Calculated properties

Compound	Space group	Method	Remark	Result
PbSiTeO₆	No. 149	DFT-HSE06	-	computed minimum direct band gap 4.23 eV; computed Eg (with SOC) 3.87 eV; theoretical density 6.47 g/cm³; formation energy with respect to competing phases 21 meV/atom
CaZnSn	No. 216	DFT-HSE06	-	computed minimum direct band gap 1.20 eV; theoretical density 4.53 g/cm³; formation energy with respect to competing phases 208 meV/atom
NaMg₂As₂H	No. 156	DFT-PBE	-	computed minimum direct band gap 0.95 eV
Ba₂LaTaO₆	No. 148	DFT-HSE06	-	computed minimum direct band gap 5.30 eV; theoretical density 7.12 g/cm³; formation energy with respect to competing phases -13 meV/atom
TlSe-type InGaSe₂	No. 140	DFT-HSE06	-	computed minimum direct band gap 0.17 eV
TlInI₂	No. 166	DFT-HSE06	-	computed minimum direct band gap 2.04 eV
MoO₂Cl₂ (molybdenum dichloride dioxide)	No. 42	DFT-HSE06	-	computed minimum direct band gap 3.36 eV
AgCdVO₄	No. 63	DFT-HSE06	-	computed minimum direct band gap 3.79 eV
Rb₃PO₄ (rubidium phosphate)	No. 198	DFT-HSE06	-	computed minimum direct band gap 5.66 eV
Cu₂SnS₂	No. 164	DFT-HSE06	-	computed minimum direct band gap 0.61 eV
NaCaSb	Pnma	HSE06+D3	-	computed minimum direct band gap 1.76 eV; theoretical density 3.78 g/cm³; formation energy with respect to competing phases -43 meV/atom
Zn₂SiSe₄	No. 82	DFT-HSE06	-	computed minimum direct band gap 2.77 eV
LiGeCl₃	No. 173	DFT-HSE06	-	computed minimum direct band gap 4.83 eV
HfTiO4	P2/c	DFT-HSE06	-	computed minimum direct band gap 5.04 eV
PbTeO₃ (lead tellurite)	No. 9	DFT-HSE06	-	computed minimum direct band gap 4.10 eV
NaInBr₂	No. 63	DFT-HSE06	-	computed minimum direct band gap 1.91 eV
Zn2Se4O9	C2	DFT-HSE06	-	computed minimum direct band gap 2.70 eV
CsErCdTe3	Cmcm	DFT-HSE06	4f levels left out	computed minimum direct band gap 2.30 eV
SrAtF	No. 129	DFT-HSE06	-	computed minimum direct band gap 4.21 eV
ZrTeS₂	No. 11	DFT-HSE06	-	computed minimum direct band gap 0.82 eV
Na₂Li₂Cu₂Se₃	No. 107	DFT-HSE06	-	computed minimum direct band gap 1.90 eV; theoretical density 4.20 g/cm³; formation energy with respect to competing phases 30 meV/atom
Sr2H2(BH4)Br	R3m	DFT-HSE06	-	computed minimum direct band gap 5.05 eV
ZrTi₂S₆	No. 148	DFT-HSE06	-	computed minimum direct band gap 1.57 eV
HgWO₄ (mercury tungstate)	No. 15	DFT-HSE06	-	computed minimum direct band gap 4.01 eV
NaLiAs₂Se₄	No. 7	DFT-HSE06	-	computed minimum direct band gap 1.54 eV
NaMgHgBi	No. 216	DFT-r2SCAN	-	computed minimum direct band gap 0.47 eV
SnClF (tin(II) chloride fluoride)	No. 62	DFT-HSE06	-	computed minimum direct band gap 4.28 eV; computed Eg (with SOC) 4.20 eV
Sr2NiZrO6	R-3	DFT-HSE06	-	computed minimum direct band gap 2.29 eV
CaSmCuCoO₆	No. 8	DFT-r2SCAN	4f levels left out	computed minimum direct band gap 0.46 eV
ZnSnF₆ (zinc hexafluorostannate)	No. 148	DFT-HSE06	-	computed minimum direct band gap 6.36 eV
Mo2Sb3BO12	C2/c	DFT-HSE06	-	computed minimum direct band gap 3.50 eV
InTaF₆	No. 148	DFT-HSE06	-	computed minimum direct band gap 4.58 eV